| crystal | symmetry | case | theory | remark | result |
|---|---|---|---|---|---|
| M-phase (P21/c) ZrO₂ (1̄11) film with 6 layers of metal ions and vacuum on both sides | - | 2 H₂O per face per 44 Å² cell, 2 Al_Zr and 1 O vacancy, surface-layer dopants | r²SCAN+rVV10 | not checked against measurements; includes a lasting rearrangement of the host | mean Δ bond vector, doped vs undoped, in cation layer 1 from the dopant-side face 0.69 Å; mean Δ bond vector, doped vs undoped, in cation layer 2 from the dopant-side face 0.10 Å; mean Δ bond vector, doped vs undoped, in cation layer 3 from the dopant-side face 0.02 Å; mean Δ bond vector, doped vs undoped, in cation layer 4 from the dopant-side face 0.01 Å; mean Δ bond vector, doped vs undoped, in cation layer 5 from the dopant-side face 0.01 Å; mean Δ bond vector, doped vs undoped, in cation layer 6 from the dopant-side face 0.01 Å |
| amorphous In-Zn oxide (In:Zn = 1:5) | - | O atom (neighbours Zn at 1.94 Å (which has 3 O), Zn at 1.97 Å (4 O), Zn at 2.04 Å (4 O), In at 2.14 Å (5 O); 2.63 Å from the defect) at interstitial H (charge -1; as H on metal; nearest metals Zn at 1.6 Å, Zn at 1.6 Å, Zn at 2.6 Å, Zn at 2.7 Å and Zn at 2.9 Å) | HSE06 on r²SCAN geometries | such values missed their lab check; a learned potential made the glass; the structure isn't a minimum in HSE06; usually not the lowest form at this charge; includes a lasting rearrangement of the glass | ¹⁷O quadrupolar coupling constant C_Q -2.01 MHz; quadrupolar asymmetry 0.52 |
| aqueous oxidation of the Si-Si bond of SiF3-SiH2CH3 (a cluster model of carbon-doped silicon) by H2O2 | - | 3 additional explicit water molecules, 1 M etchant, stepwise oxidation | ωB97M-V/C-PCM//B3LYP-D4 | this method missed its lab check; in ωB97M-V/SMD it lies below a neighboring minimum, so is no barrier from that side | relative Gibbs energy of TS1 (Si-O bond forming and H transfer, 25 °C, separated reactants taken as zero) 42.3 kJ mol⁻¹ |
| PtAl2 | Fm-3m | fluorite-type structure, under a constant hydrostatic pressure of 4 GPa, in tension along [100], other stresses relaxed, stress and strain counted from the hydrostatic state | r2SCAN | - | bond length d of the most stretched Al–Al pair at a tensile strain of 0% 2.924 Å; bond length d of the most stretched Al–Al pair at a tensile strain of 1% 2.953 Å; bond length d of the most stretched Al–Al pair at a tensile strain of 2.5% 2.997 Å; bond length d of the most stretched Al–Al pair at a tensile strain of 5% 3.070 Å; bond length d of the most stretched Al–Al pair at a tensile strain of 7.5% 3.143 Å |
| InP | F-43m | Sn on In's site at the In core of the 90° Shockley partial, Burgers vector 1/6⟨112⟩, line along ⟨110⟩, glide plane (111), core structure: glide set, with the double-period reconstruction, one defect per 16.7 Å of line | r2SCAN | this method missed its lab check in Si; includes the potential of a charged line, which depends on the cell | Eb to the dislocation (Eb > 0 attractive), EF − E_VBM = 0.54 eV 0.83 eV; Eb to the dislocation (Eb > 0 attractive), EF − E_VBM = 1.03 eV 0.83 eV |
| single indium atom on the (111) face of gold | - | - | transition-state theory on PBEsol with r²SCAN+rVV10's prefactor | the same calculation in r2SCAN+rVV10 missed its lab check on barriers; the prefactor is assumed, and may be tenfold off | rate per path of the adatom exchange mechanism with a surface-layer atom at 25 °C 0.035 s⁻¹; rate per path of the adatom exchange mechanism with a surface-layer atom at 100 °C 18 s⁻¹; rate per path of the adatom exchange mechanism with a surface-layer atom at 250 °C 22000 s⁻¹; rate per path of the adatom exchange mechanism with a surface-layer atom at 400 °C 1.1e+06 s⁻¹ |
| CaF2(111) | - | ligand transfer F* + HCl → Cl* + HF, which hands Cl to a top Ca atom (originally bonded to 7 F), 1.52 nm² cell | RPBE//r²SCAN+rVV10 | not checked against measurements | adsorption energy before reaction (negative if bound) 0.02 eV; reaction energy ΔE = E(separated products) − E(separated reactants) 0.01 eV; energy of the adsorbed product state with respect to the separated reactants -0.12 eV; energy of the desorbed gaseous product relative to its adsorbed state 0.13 eV |
| β-gallium oxide | C2/m, monoclinic | Fe_Ga-Zr_Ga complex, charge +1, spin 5/2, on the Ga site with 6 O at a mean 2.00 Å and the Ga site with 6 O at a mean 2.00 Å, about C1 symmetry, nucleus: Ga with 4 O at 1.83 to 1.86 Å, 3.29 Å from the atom with the most spin | PBEsol on HSE06 geometries | the isotropic part lacks core polarization | gallium-69 contact hyperfine constant 9.66 MHz; ⁶⁹Ga anisotropic hyperfine parameter b (A∥ = a + 2b) 1.01 MHz |
| aluminum nitride | - | Zn_Al-V_Al complex, charge 0, spin 1, about Cs symmetry, nucleus: Al with 4 N at 1.84 to 1.89 Å, 1.89 Å from the atom with the most spin, mean of 2 alike | PBEsol on HSE06 geometries | the ground state is unsure; may be spin-contaminated; the isotropic part lacks core polarization | a_iso(²⁷Al) -12.2 MHz; axial part b of the aluminum-27 hyperfine interaction (A∥ = A_iso + 2b) 0.53 MHz |
| In-Ga-Zn oxide (amorphous, 1:4:1 metal atomic ratio) | - | O atom (bonded to 1 In and 2 Ga; 3.61 Å from the defect) at an O vacancy holding one H (charge +1; as H on metal; the missing O was bonded to 1 In and 2 Ga; nearest metals Ga at 2.0 Å, In at 2.1 Å, Ga at 2.2 Å, Ga at 3.1 Å and In at 3.6 Å) | r2SCAN | not checked against measurements; a learned potential made the glass; without the cell's charged background, about 0.2 eV higher per unit of positive charge; with the core hole its sign may differ | initial-state ΔBE(O 1s) vs. the O mean in the defect-free film -0.31 eV; initial-state oxygen 1s core-electron binding energy minus that of the same atom without the defect -0.26 eV |
| amorphous Ga-Zn oxide (Ga:Zn = 1:5) | - | O atom (bonded to 4 Zn at 1.94 to 2.03 Å), defect-free, quenched sample 3 | LAK on r²SCAN geometries | such values missed their lab check; a learned potential made the glass | ¹⁷O quadrupolar coupling constant C_Q 1.79 MHz |
| In-Ga-Zn oxide (amorphous, 1:1:4 metal atomic ratio) | - | O atom (neighbours Ga at 1.86 Å (which has 4 O), Zn at 1.93 Å (4 O), In at 2.13 Å (3 O); 2.64 Å from the defect) at an O vacancy (charge 0; the missing O was bonded to 1 In and 2 Zn; nearest metals Zn at 1.6 Å, Zn at 1.7 Å, In at 1.8 Å, Zn at 2.8 Å and In at 3.0 Å), spectral broadening 1 eV, measured ZnO peak used as the energy calibration standard | LAK with a full core hole on r²SCAN geometries | such values missed their lab check; a learned potential made the glass | O K-edge XANES onset energy at σ = 0.25 Mb 531.77 eV; center of mass of the O K-edge XAS spectrum between 528 and 548 eV 538.30 eV; location of the 1st of 2 maxima in the O K-edge absorption cross-section 535.3 eV; O K-edge XAS peak position (peak 2 of 2) 543.3 eV |
| bare (101̄0) surface of GaN | - | etch step PF3(g) → F (on 1 Ga) + PF2 (on 1 Ga and 1 N), with the surface's Ga-N formed, and Ga-N parted (PF3 breaking its P-F bond), supercell cross-section 0.99 nm² | HSE06-D3(BJ)//r²SCAN+rVV10 | not checked against measurements; the path starts from an adduct; the saddle covers only a later part of the step | E_act (adsorbed reactants → TS) 0.05 eV; transition-state energy minus the sum of the isolated reactant energies -0.69 eV; effective barrier (largest energy rise from an earlier to a later state along the pathway) 0.05 eV |
| amorphous GaZnO_x (Ga/Zn = 1/1) | - | Zn atom (neighbours O at 1.96, 2.00 and 2.02 Å; H at 1.65 Å; nearest metal Zn at 2.93 Å; 1.65 Å from the defect) at interstitial H (charge -1; as H on metal; nearest metals Zn at 1.7 Å, Zn at 1.7 Å, Zn at 3.2 Å, Ga at 3.3 Å and Ga at 3.3 Å) | LAK ΔSCF on r²SCAN geometries | not checked against measurements; a learned potential made the glass; usually not the lowest form at this charge; without the cell's charged background, about 0.2 eV higher per unit of positive charge | ΔBE(Zn 2p) relative to the Zn mean in the defect-free film 0.09 eV |
| bare Ni(111) substrate | - | ordered monolayer of the thiol C11H22S (R-SH → RS* + ½ H2, R = undec-10-enyl), areal density 5.5 nm⁻², 2-molecule supercell | rev-vdW-DF2 | this kind of calculation missed its lab check; such changes were mostly too negative | work function change upon coating -1.46 eV |
| m-hafnium oxide | - | Sc_Hf-Liᵢ complex, most favourable atomic arrangement for each defect charge | HSEsol | not checked against measurements | relaxation volume at charge +1, Fermi level at the top of the valence band 1.1 Å³; V_rel (q = +1, EF = CBM) 2.9 Å³ |
| the reaction TaCp2(NH)* → TaCp2* + NH* on N-terminated ε-TaN(10-11) | - | - | harmonic transition-state theory on optB88-vdW//rev-vdW-DF2 | the same calculation in rev-vdW-DF2 missed its lab check on barriers | log10(kf/s⁻¹) at 200 °C 4.4; log10(kf/s⁻¹) at 300 °C 5.9; log10(kf/s⁻¹) at 400 °C 7.0; lg(k_rev/s⁻¹) at 300 °C, site-normalised, unit coverages 1.7 |
| a-InGaZnO₄ with 6.9 surface OH sites per nm² | - | band of the bend of OH bonded to two Zn (one mode per cell) at the reacting site before the step O-H* + HfCl4 → O-HfCl3* + HCl, supercell cross-section 1.2 nm² | r²SCAN+rVV10 | such values missed their lab check in r2SCAN+rVV10; one small patch, and a learned potential made the glass | harmonic frequency 766 cm⁻¹; ν̃_harm with H replaced by ²H 567 cm⁻¹ |
| the reaction CH3OH* → CH3* + OH* on Ir(111) precovered with 1.9 (MeCp) per nm² | - | 1.61 nm² cell | optB88-vdW//rev-vdW-DF2 | not checked against measurements | reaction energy at infinite separation of the adsorbed species -0.30 eV |
| oxidation reaction of SiH₂(OH)-GeH₃ (cluster representation of SiGe) at its Si–Ge bond with the aqueous H₂O₂/F⁻ system | - | 3 extra explicit water molecules, etchant 1 M with components pre-complexed, non-lowest alternative, multi-step oxidation | r²SCAN-D4/SMD//B3LYP-D4 | this method missed its lab check; ωB97M-V's barriers for Ge and SiGe are far above those from measured etch rates | free energy of activation ΔG_act (25 °C, max. rise from reactants or any prior minimum) 34.8 kJ mol⁻¹ |
| hydroxylated α-Al₂O₃(0001) surface with 15.3 bridging OH groups per nm² | - | band of the O-H stretch of weakly hydrogen-bonded OH bonded to two Al (the higher in wavenumber of 2 such; one mode per cell) at the reacting site before the step O-SiMe3* + ZnEt2 → O-ZnEt* + SiMe3Et (earlier: SiMe3(NMe2) binds at O-H and loses NMe2 as HNMe2), supercell cross-section 1.4 nm² | PBEsol | - | mean bond distance of the stretching bonds 0.967 Å |
| protonolysis reaction TaI₅ + HN(CH₃)₂ → Ta(N(CH₃)₂)I4 + HI in the gas phase | - | - | r²SCAN-D4//ωB97X-D3(BJ) | the same calculation in ωB97M-V missed its lab check on activation energies; part of the path wasn't followed, so the barrier may be higher | TS enthalpy at 298 K relative to separated reactants (singlet pathway, step 1 of 2) 11.8 kJ mol⁻¹ |
| HF-induced splitting of the Si–N bond in a water-solvated silicon nitride cluster (SiF₃-NHSiF₃) | - | explicit solvation by 3 further H2O, 1 mol dm⁻³ etchant, by an associative mechanism | r²SCAN-D4/SMD//B3LYP-D4 | this method missed its lab check | complexation free energy at 25 °C (reactant complex minus separated reactants) 17.5 kJ mol⁻¹; relative Gibbs free energy of TS1 (Si-F bond forming and 2 H transfers, 25 °C, separated reactants set to zero) 20.5 kJ mol⁻¹; Gibbs energy change from the separated reactants to the first intermediate (adduct) at 25 °C -27.7 kJ mol⁻¹; Gibbs free energy of TS2 (Si–O bond formation) relative to the separated reactants at 25 °C 3.1 kJ mol⁻¹; ΔG(IM2) relative to isolated reactants (adduct, T = 25 °C) 2.3 kJ mol⁻¹; free energy of adduct intermediate IM3 with respect to the isolated reactants at 25 °C -42.8 kJ mol⁻¹ |
| Te solute atom at a CSL interface of Cu(111) and Ru(0001) | - | solute coverage 1 atom per 0.72 nm², 13:12 coincidence cell, 16.1° rotation, Ru strained -2.7% and -2.7% | r2SCAN | not checked against measurements; an idealized interface, with no sites tried inside the Ru; the conductor would break within itself first | E_seg^FS, solute from a bulk substitutional site in Cu to the Cu fracture surface (negative = binding) -2.78 eV |